Compound & observed & Theory & Remark & Result \\
\hline
tetragonal zirconia(001) covered by silicon(100), coincidence cell 2 & the interface of Si with ZrO2: conduction band offset = 1.4 eV (ZrO2's edge is the higher, from valence band offset and gap, photoemission); the interface of Si with ZrO2 (amorphous): valence band offset = 3.15 eV (Si's edge is the higher, film, ultrathin evaporated ZrO2 on Si(001)) & r²SCAN+rVV10 with HSE06 band edges & - & valence band lineup (Si measured from ZrO$_{2}$) 4.12 eV; conduction band lineup (Si measured from ZrO$_{2}$) -0.453 eV \\
molybdenum diselenide (0001) covered by strontium hydride chloride (001) & - & r²SCAN+rVV10 with HSE06 band edges & - & valence band lineup (SrHCl measured from MoSe$_{2}$) -1.55 eV; conduction band lineup (SrHCl measured from MoSe$_{2}$) 2.09 eV \\
copper aluminum diselenide (101) covered by AlGaAs$_{2}$(100) [zincblende (110)], coincidence cell 3 & - & r²SCAN+rVV10 with HSE06 band edges & - & valence band lineup (AlGaAs$_{2}$ measured from CuAlSe$_{2}$) 0.380 eV; conduction band lineup (AlGaAs$_{2}$ measured from CuAlSe$_{2}$) -0.180 eV \\
I-42m Zr3GeO8(001) on I41/a HfGeO4(001) & - & r²SCAN+rVV10 with HSE06 band edges & - & valence band lineup (Zr$_{3}$GeO$_{8}$ measured from HfGeO$_{4}$) 0.315 eV; conduction band lineup (Zr$_{3}$GeO$_{8}$ measured from HfGeO$_{4}$) -0.212 eV \\
calcium fluoride (110) covered by calcium metaniobate (100) & - & r²SCAN+rVV10 with HSE06 band edges & - & valence band lineup (CaNb$_{2}$O$_{6}$ measured from CaF$_{2}$) 1.97 eV; conduction band lineup (CaNb$_{2}$O$_{6}$ measured from CaF$_{2}$) -2.23 eV \\
Bi$_{2}$Se$_{3}$O$_{10}$(100) covered by strontium fluoride (111) & - & r²SCAN+rVV10 with HSE06 band edges & - & valence band lineup (SrF$_{2}$ measured from Bi$_{2}$Se$_{3}$O$_{10}$) -1.14 eV; conduction band lineup (SrF$_{2}$ measured from Bi$_{2}$Se$_{3}$O$_{10}$) 3.24 eV \\
Fm-3m Li2O(111) on C2/c Nb2O5(100) & - & r²SCAN+rVV10 with HSE06 band edges & - & valence band lineup (Li$_{2}$O measured from Nb$_{2}$O$_{5}$) 0.664 eV; conduction band lineup (Li$_{2}$O measured from Nb$_{2}$O$_{5}$) 3.22 eV \\
molybdenum diselenide (0001) covered by zinc hexafluorostannate (01$\bar{1}$2) & - & r²SCAN+rVV10 with HSE06 band edges & - & valence band lineup (ZnSnF$_{6}$ measured from MoSe$_{2}$) -6.05 eV; conduction band lineup (ZnSnF$_{6}$ measured from MoSe$_{2}$) -1.12 eV \\
Pn-3m Cu2O(110) on I-42d CuInSe2(101), fit 2 & - & r²SCAN+rVV10 with HSE06 band edges & - & valence band lineup (Cu$_{2}$O measured from CuInSe$_{2}$) -0.0237 eV; conduction band lineup (Cu$_{2}$O measured from CuInSe$_{2}$) 1.19 eV \\
gallium arsenide (110) covered by monoclinic alumina(100), coincidence cell 2 & the interface of GaAs with Al2O3: valence band offset = 3.67 eV (GaAs's edge is the higher, film, HR-XPS core-level), conduction band offset = 2.09 eV (Al2O3's edge is the higher, (100) face, ALD film on S-passivated n-GaAs, XPS and energy loss) & r²SCAN+rVV10 with HSE06 band edges & - & valence band lineup (Al$_{2}$O$_{3}$ measured from GaAs) -2.32 eV; conduction band lineup (Al$_{2}$O$_{3}$ measured from GaAs) 3.01 eV \\
indium tantalate (010) covered by iridium trifluoride (01$\bar{1}$2) & - & r²SCAN+rVV10 with HSE06 band edges & - & valence band lineup (IrF$_{3}$ measured from InTaO$_{4}$) 1.20 eV; conduction band lineup (IrF$_{3}$ measured from InTaO$_{4}$) -0.927 eV \\
magnesium silicide (111) covered by AgCu$_{2}$PS$_{4}$(110) & - & r²SCAN+rVV10 with HSE06 band edges & - & valence band lineup (AgCu$_{2}$PS$_{4}$ measured from Mg$_{2}$Si) -1.53 eV; conduction band lineup (AgCu$_{2}$PS$_{4}$ measured from Mg$_{2}$Si) 0.429 eV \\
potassium trisulfide (110) covered by hafnium disulfide (0001) & - & r²SCAN+rVV10 with HSE06 band edges & - & valence band lineup (HfS$_{2}$ measured from K$_{2}$S$_{3}$) -0.981 eV; conduction band lineup (HfS$_{2}$ measured from K$_{2}$S$_{3}$) -1.50 eV \\
cuprous oxide (111) covered by AlGaN$_{2}$(010) [wurtzite (10-10)] & - & r²SCAN+rVV10 with HSE06 band edges & - & valence band lineup (AlGaN$_{2}$ measured from Cu$_{2}$O) -1.13 eV; conduction band lineup (AlGaN$_{2}$ measured from Cu$_{2}$O) 1.30 eV \\
P63mc BeO(10-10) on Fm-3m KCl(100) & - & r²SCAN+rVV10 with HSE06 band edges & - & valence band lineup (BeO measured from KCl) -0.141 eV; conduction band lineup (BeO measured from KCl) 2.86 eV \\
P63/mmc InSe(0001) on R-3m KErTe2(0001) & - & r²SCAN+rVV10 with HSE06 band edges & 4f levels left out & valence band lineup (InSe measured from KErTe$_{2}$) -1.72 eV; conduction band lineup (InSe measured from KErTe$_{2}$) -2.25 eV \\
R-3c Al2O3(0001) on R3m MoS2(0001), fit 2 & - & r²SCAN+rVV10 with HSE06 band edges & - & valence band lineup (Al$_{2}$O$_{3}$ measured from MoS$_{2}$) -1.55 eV; conduction band lineup (Al$_{2}$O$_{3}$ measured from MoS$_{2}$) 5.24 eV \\
ferroelectric orthorhombic hafnium oxide (110) covered by Bi$_{12}$GeO$_{20}$(110) & - & r²SCAN+rVV10 with HSE06 band edges & - & valence band lineup (Bi$_{12}$GeO$_{20}$ measured from HfO$_{2}$) 0.366 eV; conduction band lineup (Bi$_{12}$GeO$_{20}$ measured from HfO$_{2}$) -2.30 eV \\
magnesium selenide (100) covered by NaInS$_{2}$(10$\bar{1}$4) & - & r²SCAN+rVV10 with HSE06 band edges & - & valence band lineup (NaInS$_{2}$ measured from MgSe) -1.08 eV; conduction band lineup (NaInS$_{2}$ measured from MgSe) -0.816 eV \\
gallium arsenide (100) covered by sodium sulfide (111), coincidence cell 4 & - & r²SCAN+rVV10 with HSE06 band edges & - & valence band lineup (Na$_{2}$S measured from GaAs) -1.72 eV; conduction band lineup (Na$_{2}$S measured from GaAs) 0.561 eV \\
copper gallium diselenide (103) covered by AlGa$_{3}$N$_{4}$(010) [wurtzite (11-20)] & - & r²SCAN+rVV10 with HSE06 band edges & - & valence band lineup (AlGa$_{3}$N$_{4}$ measured from CuGaSe$_{2}$) -1.41 eV; conduction band lineup (AlGa$_{3}$N$_{4}$ measured from CuGaSe$_{2}$) 0.958 eV \\
C2/c Ta2O5(111) on R-3m RbLuO2(10-14) & - & r²SCAN+rVV10 with HSE06 band edges & - & valence band lineup (Ta$_{2}$O$_{5}$ measured from RbLuO$_{2}$) -1.49 eV; conduction band lineup (Ta$_{2}$O$_{5}$ measured from RbLuO$_{2}$) -1.98 eV \\
antimony telluride (0001) covered by lanthanum phosphide (100) & - & r²SCAN+rVV10 with HSE06 band edges & - & valence band lineup (LaP measured from Sb$_{2}$Te$_{3}$) 0.122 eV; conduction band lineup (LaP measured from Sb$_{2}$Te$_{3}$) -0.0150 eV \\
silver molybdate (110) covered by cubic carbon(111) & - & r²SCAN+rVV10 with HSE06 band edges & - & valence band lineup (C measured from Ag$_{2}$MoO$_{4}$) 0.585 eV; conduction band lineup (C measured from Ag$_{2}$MoO$_{4}$) 2.39 eV \\